DFT results

Formula; Space group; Case; Method; Frequency of the lowest Γ-point optical mode (negative values denote imaginary frequencies) [1/cm]
hexagonal SnFe₃Ge₂; P6/mmm; -0.5% uniaxial strain along [11-20]; GGA-PBEsol; 87.96